First-principles data

Compound & System & Functional & Result \\
\hline
cubic diamond (carbon) & Ir substitutional (IrC), charge 0, spin 1/2, about C3v symmetry, nucleus: C with 3 C at 1.49 to 1.52 Å and 1 Ir at 1.84 Å, 1.84 Å from the atom with the most spin, mean of 3 alike & DFT-HSE06 & carbon-13 contact hyperfine coupling -1.06 MHz; b(¹³C) (where A∥ = a + 2b) 3.17 MHz; N↑ − N↓ in the atom's Voronoi cell 0.036 electrons; p-orbital spin population in the atom's PAW sphere 0.011 electrons \\
4H-carborundum & Ag-on-Si substitution (AgSi), 4H polytype, charge -2, spin 1/2, on the hexagonal site of Si, about C1 symmetry, nucleus: C with 3 Si at 1.81 to 1.84 Å and 1 Ag at 2.15 Å, with the most spin & PBEsol on HSE06 geometries & carbon-13 contact hyperfine coupling 24.0 MHz; b(¹³C) (where A∥ = a + 2b) 24.9 MHz; N↑ − N↓ in the atom's Voronoi cell 0.259 electrons \\